Computed values

We ran LDA on tetragonal ordered Ba₀.₅Sr₀.₅Te (space group P4/mmm) and found that its mixing enthalpy with respect to Fm3̄m BaTe and Fm3̄m SrTe is 25.60 meV per atom.